A-La2O3, Y–vacancy defect pair (Y_La–V_O), charge +1, spin 1/2, on the O site with 6 La at a mean 2.73 Å, about Cs symmetry, nucleus: La with 6 O at 2.30 to 2.72 Å, with the most spin, mean of 2 alike by DD-PBE0 on HSE06 geometries (remark: the isotropic part lacks core polarization) => ¹³⁹La Fermi contact hyperfine coupling 128 MHz, ¹³⁹La dipolar hyperfine term A_dip (A∥ = A_iso + 2A_dip) 22.4 MHz